First-principles data

PBEsol run on Si: the Si(001) surface with 2 F and 1 O added, structure 8afe67 finished: energy relative to the starting structure = -3.72 eV
PBEsol run on In2O3: In2O3 with 1 N, 2 O and 1 H added, structure 5bd81a finished: energy relative to the starting structure = -0.13 eV